SrCaTi2O6 (space group I-42m), -2.4% biaxial strain in the (001) plane; r2SCAN; out-of-plane strain ε_⊥ for the (001) orientation 1.773 %
tetragonal sodium tetrahydroaluminate (NaAlH4) (space group I41/a, No. 88), -1.5% (001) biaxial strain; PBE; out-of-plane strain ε_⊥ for the (001) orientation 1.052 %
tetragonal monostrontium ruthenate (space group I4/mcm, No. 140), +1.2% (001) biaxial strain; PBE; out-of-plane strain ε_⊥ for the (001) orientation -0.929 %
layered perovskite SRO214, +0.8% (001) biaxial strain; PBE; out-of-plane strain ε_⊥ for the (001) orientation -0.570 %
tetragonal Na5CoSO2 (space group P4/mmm, No. 123), -1.5% (001) biaxial strain; PBE; out-of-plane strain ε_⊥ for the (001) orientation 0.678 %
tetragonal ordered PbS0.5Se0.5 (space group P4/mmm, No. 123), -2.4% (001) biaxial strain; PBE; out-of-plane strain ε_⊥ for the (001) orientation 0.617 %
tetragonal ordered In0.2Ga0.4Al0.4As (space group I-4m2, No. 119), +3% (001) biaxial strain; PBEsol; out-of-plane strain ε_⊥ for the (001) orientation -3.136 %
tetragonal La3Ni2B2N3 (space group I4/mmm, No. 139), -1.2% (001) biaxial strain; r2SCAN; out-of-plane strain ε_⊥ for the (001) orientation 1.148 %
tetragonal niobium vanadium silicide (NbV4Si3) (space group I4/mcm, No. 140), +2.4% (001) biaxial strain; r2SCAN; out-of-plane strain ε_⊥ for the (001) orientation -1.455 %
CaPd2P2 (space group I4/mmm), +1% biaxial strain in the (001) plane; PBEsol; out-of-plane strain ε_⊥ for the (001) orientation -0.922 %
tetragonal ordered ZnSe0.5S0.5 (space group P-4m2, No. 115), +2% (001) biaxial strain; PBEsol; out-of-plane strain ε_⊥ for the (001) orientation -2.449 %
tetragonal tungsten triselenide (WSe3) (space group P-421m, No. 113), +0.8% (001) biaxial strain; PBE+D3(BJ); out-of-plane strain ε_⊥ for the (001) orientation -0.339 %